Computed values

GaSe (gallium selenide), freestanding sheet; GGA-PBEsol; ionization potential: 5.88 eV
Bi2Sb4Se2Te7 in Cm, sheet, 2 layers; PBE+D3(BJ) (remark: doubtful); ionization potential: 4.96 eV